With HSE06-D3//r2SCAN+rVV10, we obtain for atomic Cl adsorbed on α-cristobalite SiO2(101) with 4.9 single silanols per nm² (coverage 0.61 per nm²) (remark: the same calculation in r2SCAN+rVV10 missed its lab check) an energy of adsorption, negative when adsorption is favorable of -0.39 eV and a binding energy relative to ½ Cl2 (negative = more stable than ½ Cl2) of 0.93 eV.